LAK run on LiCaP (P6_3/mmc) finished: heat of formation = -1.13 eV per atom
r2SCAN run on AgTiO2F (I4/mcm) finished: heat of formation = -2.38 eV per atom
r2SCAN run on TaWB (P4/mbm) finished: heat of formation = -0.48 eV per atom
r2SCAN+rVV10 run on CsLuMnSe3 (Cmcm) finished: heat of formation = -1.66 eV per atom